bare Mo(110), butanoic acid adsorbed, 1.12 nm² cell, gas at 10 Pa by transition-state theory on optB88-vdW//r²SCAN+rVV10 (remark: not checked against measurements) => log10 of the equilibrium fractional coverage by the intact molecule, ignoring reactions (250 °C) 0.0
NH₂/OH/NH-terminated amorphous Si₂N₂O (1.7, 3.4 and 3.4 groups/nm², respectively), reaction O-H* + HfCp(NMe2)3 → O-Hf(NMe2)3* + CpH (HfCp(NMe2)3 = (cyclopentadienyl)tris(dimethylamido)hafnium), A = 1.18 nm², P = 10 Pa by transition-state theory on r²SCAN+rVV10 (remark: this method missed its lab check on sticking probabilities; its edge-sharing tetrahedra may be unusually reactive; one patch of a glass that a learned potential made; the slab has a lower form; with estimated vibrations) => log10 of the prefactor of the reaction from the adsorbed state in s⁻¹ (250 °C) 12.6, log10 of the rate constant of the reaction from the adsorbed state in s⁻¹ (250 °C) 3.9
otherwise hydrogen-passivated Si(001)(2×1) with one carbon atom incorporated as the first atom's intradimer neighbour, reaction Cl* + H* → HCl(g) (recombinative desorption) at neighbouring atoms of two dimers in one row (Si-Cl and Si-H), 2.36 nm² supercell by HSE06-D3(BJ)//r²SCAN+rVV10 with a CCSD(T) cluster correction (remark: not checked against measurements; a state with two lone dangling bonds may have a lower, spin-polarized form) => reaction energy (to the adsorbed products, before desorption) 3.23 eV
freestanding (001)-oriented tetragonal ZrO₂ (P42/nmc) thin film with a thickness of 6 cation layers, indices for (a, b, c) = (3.6, 3.6, 5.2) Å, 4 H₂O(ads) per 26 Å² on each side by r²SCAN+rVV10 (remark: not checked against measurements; it may have no barrier to the lower form; some molecules are loosely bound and turn easily; sensitive to the arrangement of H; only metastable) => magnitude of the difference between its faces' vacuum levels 0.02 eV, change in ionisation energy from the bare film (from the bulk band edge, mean of both faces) -0.59 eV